Calculated properties

Formula & System & Theory & Remark & Quadrupole interaction constant C_Q of the ⁷¹Ga nucleus [MHz] & η$_{Q}$ \\
\hline
amorphous InGaZnO4 of low density (5.24 g/cm³) & Ga atom (bonded to 4 O at 1.81 to 1.85 Å), defect-free, quenched sample 6 & r2SCAN meta-GGA & such values missed their lab check; a learned potential made the glass & 10.7 & 0.86 \\